Calculated properties

When Sn2ZrS4Te2 (P3m1, No. 156) is calculated with r²SCAN+rVV10, the bulk elastic modulus is 32 GPa.

When MgLaSn (P4/nmm, No. 129) is calculated with GGA-PBEsol, the bulk elastic modulus is 56 GPa.

When Y2CuGe (Amm2) is calculated with GGA-PBEsol, the bulk elastic modulus is 79 GPa.

When Nb2AuB2 (Cmmm) is calculated with GGA-PBEsol, the bulk elastic modulus is 233 GPa.

When Rb2CrF4 (I4/mmm, No. 139) is calculated with GGA-PBEsol, the bulk elastic modulus is 42 GPa.

When Hf2Ti3Mn (R-3m, No. 166) is calculated with GGA-PBEsol, the bulk elastic modulus is 133 GPa.

We ran HSE on Na6OSe2 (P-3m1, No. 164) and found that its bulk elastic modulus is 31 GPa.

When TaRh2Cu (Pmmm) is calculated with HSE, the bulk elastic modulus is 228 GPa.

When BaCa5Sr2Ta4O18 (P-6, No. 174) is calculated with MACE-MPA-0 (machine-learned potential), the bulk elastic modulus is 92 GPa.

We ran GGA-PBEsol on BaSrCd4N4 (C2/m) (remark: doubtful: it relaxed to a cell whose proportions differ from the given one's by over 8%) and found that its bulk elastic modulus is 96 GPa.

When I8Br3Cl (P1) is calculated with PET-OMat-S+D3(BJ) (machine-learned potential), the bulk elastic modulus is 9 GPa.

We ran Stillinger-Weber (force field) on Cd3Zn2Te5 (R3m, No. 160) and found that its bulk elastic modulus is 47 GPa.

When TaWMoN3 (R3, No. 146) is calculated with GGA-PBEsol, the bulk elastic modulus is 380 GPa.

We ran r²SCAN on FeSn4 (I4/mmm, No. 139) and found that its bulk elastic modulus is 78 GPa.

We ran SevenNet-0 (machine-learned potential) on SrFeOsO6 (P312) and found that its bulk elastic modulus is 79 GPa.

When HfPt2Cu (P4/mmm, No. 123) is calculated with MACE-MPA-0 (machine-learned potential), the bulk elastic modulus is 208 GPa.

We ran SevenNet-0 (machine-learned potential) on Ba2SnF6 (Immm, No. 71) and found that its bulk elastic modulus is 61 GPa.

We ran MACE-MPA-0 (machine-learned potential) on V3C2N (Immm, No. 71) and found that its bulk elastic modulus is 320 GPa.

When Li7O2I3 (I4/mmm, No. 139) is calculated with GGA-PBEsol, the bulk elastic modulus is 28 GPa.

We ran EAM (force field) on Mg2AgAl (P63/mmc) and found that its bulk elastic modulus is 56 GPa.

When Y2AuIn (P4/mmm, No. 123) is calculated with GGA-PBEsol, the bulk elastic modulus is 77 GPa.

We ran PET-MAD-S 1.6 (machine-learned potential) on YHf2N3 (I4/mmm, No. 139) and found that its bulk elastic modulus is 200 GPa.

We ran SevenNet-0 (machine-learned potential) on Ba2Pd2TeSe (C2/m, No. 12) and found that its bulk elastic modulus is 54 GPa.

We ran GGA-PBEsol on ScHf3O2S2 (P3m1, No. 156) and found that its bulk elastic modulus is 176 GPa.

We ran SevenNet-0 (machine-learned potential) on InGa3SbAs3 (Amm2) and found that its bulk elastic modulus is 48 GPa.

When Zn4S2SeTe (Amm2, No. 38) is calculated with PBEsol+D3(BJ), the bulk elastic modulus is 79 GPa.

We ran r²SCAN on EuScZn4 (Pmmm, No. 47) and found that its bulk elastic modulus is 60 GPa.

When Ba4SbAs (P4/mmm, No. 123) is calculated with PET-OMat-S (machine-learned potential), the bulk elastic modulus is 24 GPa.

We ran PET-OMAD-S (machine-learned potential) on MgCdZnSe3 (R3m, No. 160) and found that its bulk elastic modulus is 52 GPa.

When BePbSSe (R3m, No. 160) is calculated with PET-OMAD-S (machine-learned potential), the bulk elastic modulus is 21 GPa.

We ran GGA-PBEsol on BaCaPd4Zn4 (Cmmm, No. 65) and found that its bulk elastic modulus is 80 GPa.

We ran GGA-PBEsol on Cu2ZnSiS2Se2 (Fmm2, No. 42) and found that its bulk elastic modulus is 82 GPa.